formula & system & theory & remark & result \\
\hline
bulk BAs (F-43m) in which Be substitutes for 3.12% of the B (N_Be = 1.1×10²¹ cm⁻³) & neutral dopants in a periodic supercell, undoped r2SCAN lattice parameters & DFT (r2SCAN) & not checked against measurements & mean linear lattice strain if the cell were freed 0.205 %; linear lattice strain per dopant density 1.79 Å³; calculated change in the band gap from the dopants' lattice strain alone 0.006 eV \\
ZnO:Be (P6_3mc, N_Be = 5.9×10²⁰ cm⁻³, substitutional on 1.39% of the Zn sublattice) & neutral dopants in a periodic supercell, undoped r2SCAN lattice parameters & DFT (r2SCAN) & not checked against measurements & mean linear lattice strain if the cell were freed -0.242 %; lattice strain along c if the cell were freed -0.238 %; lattice strain perpendicular to c if the cell were freed -0.244 %; linear lattice strain per dopant density -4.12 Å³; calculated change in the band gap from the dopants' lattice strain alone 0.011 eV \\
2H-phase MoS$_{2}$ (P63/mmc) with 1% Br-for-S substitution (dopant concentration 3.7×10²⁰ cm⁻³) & bulk layered crystal, periodic array of neutral dopants, at the undoped r2SCAN+rVV10 lattice, site symmetry m & r2SCAN+rVV10 & not checked against measurements; another form is close in energy, and other methods may prefer it & mean linear lattice strain if the cell were freed 0.108 %; lattice strain along c if the cell were freed 0.191 %; lattice strain perpendicular to c if the cell were freed 0.066 %; linear lattice strain per dopant density 2.92 Å³; calculated change in the band gap from the dopants' lattice strain alone 0.009 eV \\
2H-phase WSe$_{2}$ (P63/mmc) with 3.12% Re-for-W substitution (dopant concentration 5.0×10²⁰ cm⁻³) & bulk layered crystal, periodic array of neutral dopants, at the undoped r2SCAN+rVV10 lattice, site symmetry mm2 & r2SCAN+rVV10 & not checked against measurements; another form is close in energy, and other methods may prefer it & mean linear lattice strain if the cell were freed -0.004 %; lattice strain along c if the cell were freed -0.031 %; lattice strain perpendicular to c if the cell were freed 0.009 %; linear lattice strain per dopant density -0.08 Å³; calculated change in the band gap from the dopants' lattice strain alone -0.002 eV \\
CdTe (F-43m) at a substitutional P doping level of 9.0×10²⁰ cm⁻³ (Te-site dopant fraction x = 6.25%) & periodically repeated neutral impurities, r2SCAN+rVV10 lattice of the pure host & DFT (r2SCAN) & not checked against measurements & mean linear lattice strain if the cell were freed -0.700 %; linear lattice strain per dopant density -7.75 Å³; calculated change in the band gap from the dopants' lattice strain alone 0.068 eV \\
ZnO:Sc (P6_3mc, N_Sc = 5.9×10²⁰ cm⁻³, substitutional on 1.39% of the Zn sublattice) & neutral dopants in a periodic supercell, undoped r2SCAN lattice parameters & DFT (r2SCAN) & not checked against measurements & mean linear lattice strain if the cell were freed 0.147 %; lattice strain along c if the cell were freed 0.110 %; lattice strain perpendicular to c if the cell were freed 0.166 %; linear lattice strain per dopant density 2.50 Å³; calculated change in the band gap from the dopants' lattice strain alone -0.006 eV \\
ZnSe (F-43m) at a substitutional As doping level of 3.4×10²⁰ cm⁻³ (Se-site dopant fraction x = 1.56%) & neutral dopants in a periodic supercell, undoped r2SCAN lattice parameters & DFT (r2SCAN) & not checked against measurements & mean linear lattice strain if the cell were freed -0.007 %; linear lattice strain per dopant density -0.21 Å³; calculated change in the band gap from the dopants' lattice strain alone 0.001 eV \\
bulk GaSb (F-43m) in which Zn substitutes for 6.25% of the Ga (N_Zn = 1.1×10²¹ cm⁻³) & periodically repeated neutral impurities, r2SCAN+rVV10 lattice of the pure host & DFT (r2SCAN) & - & mean linear lattice strain if the cell were freed -0.122 %; linear lattice strain per dopant density -1.11 Å³ \\
cubic ZnS (F-43m) with In/(In+Zn) = 6.25% (1.6×10²¹ cm⁻³) & neutral dopants in a periodic supercell, undoped r2SCAN lattice parameters & DFT (r2SCAN) & not checked against measurements & mean linear lattice strain if the cell were freed 0.975 %; linear lattice strain per dopant density 6.11 Å³; calculated change in the band gap from the dopants' lattice strain alone -0.135 eV \\
selenium-doped GaAlAs$_{2}$ (P-4m2) containing 6.8×10²⁰ cm⁻³ of substitutional Se_As (3.12% of that sublattice) & ordered alloy, neutral dopants in a periodic supercell, undoped r2SCAN lattice parameters & DFT (r2SCAN) & not checked against measurements; rough, as the carriers share unlike valleys & mean linear lattice strain if the cell were freed 0.132 %; lattice strain along c if the cell were freed 0.159 %; lattice strain perpendicular to c if the cell were freed 0.119 %; linear lattice strain per dopant density 1.93 Å³; calculated change in the band gap from the dopants' lattice strain alone -0.013 eV \\
rhombohedral InGaZnO$_{4}$ (R3m) with P substituting for 11.1% of the Ga (1.4×10²¹ dopants per cm³) & Ga and Zn in separate layers, periodic neutral dopants, undoped r2SCAN lattice, site symmetry m & DFT (r2SCAN) & not checked against measurements; another form is close in energy, and other methods may prefer it & mean linear lattice strain if the cell were freed 0.178 %; lattice strain along c if the cell were freed -0.435 %; lattice strain perpendicular to c if the cell were freed 0.485 %; linear lattice strain per dopant density 1.31 Å³; calculated change in the band gap from the dopants' lattice strain alone -0.005 eV \\
InP (F-43m) with Pb on 3.12% of the In sites (6.1×10²⁰ cm⁻³) & periodic array of neutral dopants, at the undoped r2SCAN+rVV10 lattice & DFT (r2SCAN) & not checked against measurements & mean linear lattice strain if the cell were freed 0.246 %; linear lattice strain per dopant density 4.01 Å³; calculated change in the band gap from the dopants' lattice strain alone -0.043 eV \\
InSb (F-43m) at a substitutional Si doping level of 4.5×10²⁰ cm⁻³ (Sb-site dopant fraction x = 3.12%) & periodically repeated neutral impurities, r2SCAN+rVV10 lattice of the pure host & DFT (r2SCAN) & not checked against measurements & mean linear lattice strain if the cell were freed -0.269 %; linear lattice strain per dopant density -5.96 Å³; calculated change in the band gap from the dopants' lattice strain alone 0.049 eV \\
γ-InSe (R3m) doped with Cd on 6.25% of the In sites (1.1×10²¹ cm⁻³) & bulk layered crystal, periodic array of neutral dopants, site beside 3 Se and 1 In (in its layer's lower half, along z), at the undoped r2SCAN+rVV10 lattice, site symmetry 3m & r2SCAN+rVV10 & not checked against measurements; another form is close in energy, and other methods may prefer it & mean linear lattice strain if the cell were freed -0.247 %; lattice strain along c if the cell were freed -1.885 %; lattice strain perpendicular to c if the cell were freed 0.572 %; linear lattice strain per dopant density -2.33 Å³; calculated change in the band gap from the dopants' lattice strain alone -0.190 eV \\
Si (Fd-3m) with Ti on 1.56% of the Si sites (7.7×10²⁰ cm⁻³) & periodic array of neutral dopants, at the undoped r2SCAN lattice & DFT (r2SCAN) & - & mean linear lattice strain if the cell were freed 0.248 %; linear lattice strain per dopant density 3.20 Å³ \\
GaSb (F-43m) with Si on 1.56% of the Sb sites (2.7×10²⁰ cm⁻³) & periodic array of neutral dopants, at the undoped r2SCAN+rVV10 lattice & DFT (r2SCAN) & - & mean linear lattice strain if the cell were freed -0.152 %; linear lattice strain per dopant density -5.54 Å³ \\
2H-phase WSe$_{2}$ (P63/mmc) with 1% O-for-Se substitution (dopant concentration 3.2×10²⁰ cm⁻³) & layered bulk crystal, periodically repeated neutral dopants, lattice parameters fixed at the undoped r2SCAN+rVV10 values & r2SCAN+rVV10 & not checked against measurements & mean linear lattice strain if the cell were freed -0.089 %; lattice strain along c if the cell were freed 0.094 %; lattice strain perpendicular to c if the cell were freed -0.180 %; linear lattice strain per dopant density -2.75 Å³; calculated change in the band gap from the dopants' lattice strain alone 0.006 eV \\
heavily carbon-doped AlN (P63mc, 6.25% of the aluminum replaced, 3.0×10²¹ dopant atoms/cm³) & periodic array of neutral dopants, at the undoped r2SCAN lattice, site symmetry m & DFT (r2SCAN) & not checked against measurements & mean linear lattice strain if the cell were freed -0.546 %; lattice strain along c if the cell were freed -1.116 %; lattice strain perpendicular to c if the cell were freed -0.261 %; linear lattice strain per dopant density -1.82 Å³; calculated change in the band gap from the dopants' lattice strain alone 0.104 eV \\